Computed values

Sc on Ba's site in rhombohedral BaTiO3 (space group R3m) was studied in DFT-r2SCAN (remark: this charge state isn't settled), where its Sc–O nearest-neighbour bond length for charge 0 equals 2.07 Å and its Sc off-site displacement, q = 0 equals 0.87 Å.